| compound | space group | case | method | electron affinity [eV] |
|---|---|---|---|---|
| Ca2PbF6 (10-10) surface | No. 164 | 13.9 Å thick | RPBE | 1.44 |